First-principles data

| crystal | symmetry | system | functional | E_vac − E_CBM [eV] |
|---|---|---|---|---|
| Sr2ZnNBi | P21/m | (010) facet, 4.2-Å-thick slab | HISS | 1.83 |